{"formula": "orthorhombic Sr2Si(100) covered by hexagonal GaN(10-10)", "xc": "r2SCAN+rVV10", "interfacial work of separation [J m-2]": 1.58, "minimum distance across the interface d_min [angstrom]": 2.48, "interface dipole potential [eV]": 1.72}
{"formula": "Pm-3m SmRh(100) on P4/mmm FePt(001)", "xc": "r2SCAN+rVV10", "interfacial work of separation [J m-2]": 4.28, "minimum distance across the interface d_min [angstrom]": 2.37, "work function of SmRh minus that of FePt [eV]": -0.378}
{"formula": "orthorhombic MgTi2O5(001) covered by PuBr3-type DyCl3(001), coincidence cell 2", "xc": "r2SCAN+rVV10", "interfacial work of separation [J m-2]": 0.245, "minimum distance across the interface d_min [angstrom]": 2.62, "interface dipole potential [eV]": -0.0250}
{"formula": "Pnma GeSe(100) on Cmce P(010)", "xc": "r2SCAN+rVV10", "interfacial work of separation [J m-2]": 0.395, "minimum distance across the interface d_min [angstrom]": 3.47, "interface dipole potential [eV]": -0.0595}
{"formula": "orthorhombic Bi2GeO5(100) covered by orthorhombic Ta3N5(110)", "xc": "r2SCAN+rVV10", "interfacial work of separation [J m-2]": 1.78, "minimum distance across the interface d_min [angstrom]": 2.03, "interface dipole potential [eV]": -0.372}
{"formula": "cubic InAs(111)A covered by 413 MAX phase AlTi4N3(0001)", "xc": "r2SCAN+rVV10", "remark": "this method failed a lab check: work of separation", "interfacial work of separation [J m-2]": 3.25}
{"formula": "Pbcn W2C(010) on R-3m Bi(0001)", "xc": "r2SCAN+rVV10", "interfacial work of separation [J m-2]": 1.97, "minimum distance across the interface d_min [angstrom]": 2.53, "work function of W2C minus that of Bi [eV]": 0.678}
{"formula": "zinc-blende BeTe(110) covered by orthorhombic AuSn4(110)", "xc": "r2SCAN+rVV10", "remark": "this method failed a lab check: work of separation", "interfacial work of separation [J m-2]": 0.437}